Q: What does r2SCAN+rVV10 give for a surface Si atom (bonded to H and 2 Si, and to Br of the adsorbate; 0.6 Å above the adsorbate-free surface's top heavy atom) beside reacted Br2 (split into 2 × Br (on Si)) on Si(111), with one H on each top Si atom (coverage 0.87 per nm²) (remark: other products may be lower)?
A: The bond length Si-H is 1.49 Å, the shortest bond length Si-Si is 2.35 Å, the longest bond length Si-Si is 2.36 Å and the bond length Si-Br (to the adsorbate) is 2.25 Å.